{"compound": "ZnCd5Se3STe2", "space_group": "Cm", "method": "Stillinger-Weber (force field)", "volume per atom [A^3/atom]": 28.3}
{"compound": "WCdS4", "space_group": "I41/a", "method": "r²SCAN+SOC", "volume per atom [A^3/atom]": 27.1}
{"compound": "ordered Cd0.5Hg0.25Zn0.25Se0.75S0.25", "space_group": "Pmm2", "system": "biaxially strained by -1.2% in the (001) plane", "method": "r²SCAN", "volume per atom [A^3/atom]": 26.2}
{"compound": "MoNbTi6Ge4", "space_group": "C2/m", "method": "PET-OMat-S (machine-learned potential)", "volume per atom [A^3/atom]": 16.0}
{"compound": "SnAu2Ag2", "space_group": "Cm", "method": "r²SCAN", "volume per atom [A^3/atom]": 18.6}
{"compound": "AlNaAsH", "space_group": "P63mc", "method": "CAM-B3LYP", "volume per atom [A^3/atom]": 18.7}
{"compound": "Fe3MnB2", "space_group": "Fmm2", "method": "SevenNet-l3i5 (machine-learned potential)", "volume per atom [A^3/atom]": 9.0}
{"compound": "ordered Hg0.75Zn0.25Se0.5Te0.5", "space_group": "R3m", "method": "rVV10", "volume per atom [A^3/atom]": 32.4}